Computed values

## IrGe2 [Fm-3m]
HSE06 results
bulk modulus: 162 GPa